According to r2SCAN+SOC, holes in orthorhombic ZnC₄N₆ in Pnma (remark: The holes are so heavy that they may hop rather than move in bands, which the calculation assumes) has a Seebeck coefficient at 300 K (doping 1e+18 per cm³) of 805 μV/K, a Seebeck coefficient at 300 K (doping 1e+19 per cm³) of 606 μV/K, a Seebeck coefficient at 300 K (doping 1e+20 per cm³) of 408 μV/K and a Seebeck coefficient at 300 K (doping 1e+21 per cm³) of 208 μV/K.

At the HSE06+SOC level, electrons in rhombohedral Y₆SeO₁₂ in R-3 shows a Seebeck coefficient at 300 K (doping 1e+18 per cm³) of -488 μV/K, a Seebeck coefficient at 300 K (doping 1e+19 per cm³) of -293 μV/K, a Seebeck coefficient at 300 K (doping 1e+20 per cm³) of -122 μV/K and a Seebeck coefficient at 300 K (doping 1e+21 per cm³) of -35 μV/K.

According to HSE06+SOC, holes in hexagonal KAs₄O₆N₃ in P6/mmm has a Seebeck coefficient at 300 K (doping 1e+18 per cm³) of 685 μV/K, a Seebeck coefficient at 300 K (doping 1e+19 per cm³) of 487 μV/K, a Seebeck coefficient at 300 K (doping 1e+20 per cm³) of 291 μV/K and a Seebeck coefficient at 300 K (doping 1e+21 per cm³) of 107 μV/K.

According to HSE06+SOC, electrons in orthorhombic CaO₂ in Pna2₁ has a Seebeck coefficient at 300 K (doping 1e+18 per cm³) of -734 μV/K, a Seebeck coefficient at 300 K (doping 1e+19 per cm³) of -536 μV/K, a Seebeck coefficient at 300 K (doping 1e+20 per cm³) of -340 μV/K and a Seebeck coefficient at 300 K (doping 1e+21 per cm³) of -162 μV/K.

According to HSE06+SOC, holes in monoclinic In₂GeS₄ in C2/m has a Seebeck coefficient at 300 K (doping 1e+18 per cm³) of 533 μV/K, a Seebeck coefficient at 300 K (doping 1e+19 per cm³) of 336 μV/K, a Seebeck coefficient at 300 K (doping 1e+20 per cm³) of 156 μV/K and a Seebeck coefficient at 300 K (doping 1e+21 per cm³) of 44 μV/K.

At the DFT-HSE06 level, holes in zircon-type TbPO₄ shows a Seebeck coefficient at 300 K (doping 1e+18 per cm³) of 685 μV/K, a Seebeck coefficient at 300 K (doping 1e+19 per cm³) of 488 μV/K, a Seebeck coefficient at 300 K (doping 1e+20 per cm³) of 295 μV/K and a Seebeck coefficient at 300 K (doping 1e+21 per cm³) of 152 μV/K.

At the r2SCAN+SOC level, electrons in rhombohedral SnCaO₃ in R-3 shows a Seebeck coefficient at 300 K (doping 1e+18 per cm³) of -373 μV/K, a Seebeck coefficient at 300 K (doping 1e+19 per cm³) of -186 μV/K and a Seebeck coefficient at 300 K (doping 1e+20 per cm³) of -55 μV/K.

According to HSE06+SOC, electrons in chalcopyrite ZnSiP₂ in I-42d has a Seebeck coefficient at 300 K (doping 1e+18 per cm³) of -419 μV/K, a Seebeck coefficient at 300 K (doping 1e+19 per cm³) of -239 μV/K, a Seebeck coefficient at 300 K (doping 1e+20 per cm³) of -119 μV/K and a Seebeck coefficient at 300 K (doping 1e+21 per cm³) of -33 μV/K.

At the HSE06+SOC level, electrons in Y2S3 in Pnma shows a Seebeck coefficient at 300 K (doping 1e+18 per cm³) of -393 μV/K, a Seebeck coefficient at 300 K (doping 1e+19 per cm³) of -204 μV/K and a Seebeck coefficient at 300 K (doping 1e+20 per cm³) of -64 μV/K.

According to HSE06+SOC, electrons in monoclinic ZnCu₂SiTe₃S in Cm has a Seebeck coefficient at 300 K (doping 1e+18 per cm³) of -324 μV/K, a Seebeck coefficient at 300 K (doping 1e+19 per cm³) of -148 μV/K and a Seebeck coefficient at 300 K (doping 1e+20 per cm³) of -55 μV/K.

At the r2SCAN+SOC level, holes in orthorhombic MoWTe₄ in Cmm2 (remark: The undoped crystal's own electrons and holes change the coefficient by 10 μV/K or more up to 10¹⁹ per cm³ at 900 K, and the second set's often at heavier doping and lower temperature too. Those values hang on the gap, and on giving electrons and holes the same relaxation time. r2SCAN usually makes a gap too narrow. HSE06 gives these bands a gap of 1.07 eV) shows a Seebeck coefficient at 300 K (doping 1e+18 per cm³) of 512 μV/K, a Seebeck coefficient at 300 K (doping 1e+19 per cm³) of 316 μV/K, a Seebeck coefficient at 300 K (doping 1e+20 per cm³) of 138 μV/K and a Seebeck coefficient at 300 K (doping 1e+21 per cm³) of 44 μV/K.

At the HSE06+SOC level, electrons in Zn2NF in Pna21 shows a Seebeck coefficient at 300 K (doping 1e+18 per cm³) of -372 μV/K, a Seebeck coefficient at 300 K (doping 1e+19 per cm³) of -184 μV/K and a Seebeck coefficient at 300 K (doping 1e+20 per cm³) of -55 μV/K.